DFT results

* amorphous SiO2 with 4.1 F per nm², reaction RuO4 → RuO4 (which only trades O with the surface, and is left with no bond to it), 1.45 nm² cell, gas at 10 Pa: transition-state theory on HSE06-D3(BJ)//r2SCAN+rVV10 (remark: r2SCAN+rVV10 missed its lab check on sticking probabilities; one patch of a glass that a learned potential made; the slab has a lower form; with estimated vibrations) Arrhenius activation energy referenced to the adsorbed state at 250 °C 2.65 eV, decadic logarithm of the rate coefficient in s⁻¹ for reaction out of the adsorbed state at 250 °C -14.4, lg of the reactive collision probability at the surface at 250 °C -24.8
* clean (100)-oriented TiN surface, reaction MoO2Cl2 → MoO2Cl* + Cl* at a full inhibitor layer of diethyl sulfide (bound by Et2S → C2H5S* + C2H5*; 2.2 per nm²), less one molecule per cell,, surface cell area 1.78 nm², p = 10 Pa: transition-state theory on r2SCAN+rVV10 (remark: not checked against measurements; from a constrained structure, not a true saddle; with estimated vibrations) Arrhenius activation energy referenced to the adsorbed state at 400 °C 1.30 eV, log10(A / s⁻¹) for the reaction from the adsorbed state at 400 °C 13.2, decadic logarithm of the rate coefficient in s⁻¹ for reaction out of the adsorbed state at 400 °C 3.5, log10 of the rate constant of the reverse reaction in s⁻¹ at 400 °C 7.5, log10(forward TOF / s⁻¹) at 400 °C, without the back reaction 3.4
* non-crystalline HfO<sub>2</sub> with 6.7 surface OH groups per square nanometer, reaction O-H* + SiH4 → O-SiH3* + H2, surface cell area 1.19 nm², p = 10 Pa: transition-state theory on ωB97M-V//r2SCAN+rVV10 (remark: r2SCAN+rVV10 missed its lab check on sticking probabilities; one patch of a glass that a learned potential made) Arrhenius activation energy referenced to the adsorbed state at 250 °C 0.86 eV, decadic logarithm of the rate coefficient in s⁻¹ for reaction out of the adsorbed state at 250 °C 2.9, log10 of the rate constant of the reverse reaction in s⁻¹ at 250 °C 0.3, lg of the reactive collision probability at the surface at 250 °C -8.2
* non-crystalline TiO<sub>2</sub> with 4.1 surface OH groups per square nanometer, reaction O-H* + Ru(EtCp)2 → O-Ru(EtCp)* + EtCpH (Ru(EtCp)2 = bis(ethylcyclopentadienyl)ruthenium) at a full inhibitor layer of pyridine (bound by pyridine + H* → C5H6N*; 1.4 per nm²), less one molecule per cell,, surface cell area 1.46 nm², p = 10 Pa: transition-state theory on HSE06-D3(BJ)//r2SCAN+rVV10 (remark: not checked against measurements; one patch of a glass that a learned potential made; with estimated vibrations) Arrhenius activation energy referenced to the adsorbed state at 250 °C 1.91 eV, decadic logarithm of the rate coefficient in s⁻¹ for reaction out of the adsorbed state at 250 °C -5.4, log10 of the rate constant of the reverse reaction in s⁻¹ at 250 °C 8.0, E<sub>A</sub> (Arrhenius) for volatile product desorption at 250 °C 0.84 eV, log10 of the rate coefficient for desorption of the gaseous product in s⁻¹ at 250 °C 10.2, lg of the reactive collision probability at the surface at 250 °C -13.8
* clean W(110), reaction Hf(MeCp)2Me(OMe) → C14H19HfO* + H* (by C-H scission; Hf(MeCp)2Me(OMe) = methoxo(methyl)bis(methylcyclopentadienyl)hafnium) at a full inhibitor layer of ethanol (bound by EtOH → C2H5O* + ½ H2; 6.7 per nm²), less one molecule per cell,, surface cell area 1.48 nm², p = 10 Pa: transition-state theory on r2SCAN+rVV10 (remark: not checked against measurements; the reference layer relaxed to a lower form; with estimated vibrations) Arrhenius activation energy referenced to the adsorbed state at 250 °C 1.80 eV, log10(A / s⁻¹) for the reaction from the adsorbed state at 250 °C 10.7, decadic logarithm of the rate coefficient in s⁻¹ for reaction out of the adsorbed state at 250 °C -6.6, lg of the reactive collision probability at the surface at 250 °C -19.6
* Cu<sub>2</sub>O(100) with bridging OH at an areal density of 5.6/nm², standing in for copper's native oxide, reaction [C6H6N]* + Hf(NMe2)4 → NMe2* + [C6H6N]Hf(NMe2)3 (Hf(NMe2)4 = tetrakis(dimethylamido)hafnium) at a full inhibitor layer of aniline (bound by aniline + OH* → C6H6N* + H2O; 4.2 per nm²), surface cell area 1.43 nm², p = 10 Pa: transition-state theory on rev-vdW-DF2//r2SCAN+rVV10 (remark: not checked against measurements; a surface atom is drawn up, over an unknown barrier; an inhibitor lifts off the surface, over an unknown barrier; from a constrained structure, not a true saddle; with estimated vibrations) Arrhenius activation energy referenced to the adsorbed state at 250 °C 3.90 eV, decadic logarithm of the rate coefficient in s⁻¹ for reaction out of the adsorbed state at 250 °C -27.6, lg of the reactive collision probability at the surface at 250 °C -41.9
* non-crystalline Al<sub>2</sub>O<sub>3</sub> with 7.2 surface OH groups per square nanometer, reaction O-H* + HfCl4 → O-HfCl3* + HCl at a full inhibitor layer of aniline (bound by aniline + OH* → C6H6N* + H2O; 4.5 per nm²), less one molecule per cell,, surface cell area 1.11 nm², p = 10 Pa: transition-state theory on optB88-vdW//r2SCAN+rVV10 (remark: not checked against measurements; a higher saddle may lie on the way; from a constrained structure, not a true saddle; one patch of a glass that a learned potential made; the slab has a lower form; with estimated vibrations) Arrhenius activation energy referenced to the adsorbed state at 250 °C 0.98 eV, decadic logarithm of the rate coefficient in s⁻¹ for reaction out of the adsorbed state at 250 °C 3.6, lg of the reactive collision probability at the surface at 250 °C -1.1
* bare Ge(100), with buckled dimers (p(2×2)), reaction SiH3Me → SiH2Me* + H* (SiH3Me = methylsilane), 1.28 nm² cell, gas at 10 Pa: transition-state theory on rev-vdW-DF2//r2SCAN+rVV10 (remark: this method missed its lab check on sticking probabilities; a lower path may exist) Arrhenius activation energy referenced to the adsorbed state at 250 °C 0.67 eV, decadic logarithm of the rate coefficient in s⁻¹ for reaction out of the adsorbed state at 250 °C 5.9, log10 of the rate constant of the reverse reaction in s⁻¹ at 250 °C -1.9, log10(forward TOF / s⁻¹) at 250 °C, without the back reaction -2.0